- RbScTe2 [P63/mmc], on the lattice of RbYTe2: DFT (r2SCAN) mean NN distance 3.219 Å, average of the 6 shortest interatomic distances from the Sc site 3.041 Å
- cubic Rh2CuSn intermetallic [Fm-3m], constrained to the Rh2CuGe lattice: DFT (r2SCAN) mean NN distance 2.571 Å, average of the 8 shortest interatomic distances from the Sn site 2.571 Å
- rhombohedral silver fluoride (AgF3) [R-3c]: DFT (r2SCAN) mean NN distance 2.033 Å, c-axis length 14.07 Å, average of the 6 shortest interatomic distances from the Ag site 2.033 Å
- tetragonal Ti2RuZn intermetallic [P4/mmm], +2% uniaxial deformation along [001], cell otherwise fixed: DFT (r2SCAN) mean NN distance 2.680 Å, smallest first-neighbour distance of zinc 2.736 Å, largest Zn–ligand distance in the first coordination shell 2.736 Å
- rhombohedral PbGe2Si2 [R3m], constrained to the SnGe2Si2 lattice: DFT (r2SCAN) mean NN distance 2.428 Å, average of the 4 shortest interatomic distances from the Pb site 2.587 Å
- tetragonal CoCu5 intermetallic [P4/mmm], +2.25% uniaxial deformation along [001], cell otherwise fixed: DFT (r2SCAN) mean NN distance 2.489 Å, smallest first-neighbour distance of cobalt 2.489 Å, largest Co–ligand distance in the first coordination shell 2.579 Å
- monoclinic Hg4STe3 [C2/m], constrained to the Sn4STe3 lattice: DFT (PBEsol) mean NN distance 2.908 Å, average of the 6 shortest interatomic distances from the Hg site 3.078 Å
- monoclinic Rb4SiCN4 [C2/m], constrained to the K4SiCN4 lattice: DFT (r2SCAN) mean NN distance 1.958 Å, average distance from the Rb site to its first coordination shell 2.925 Å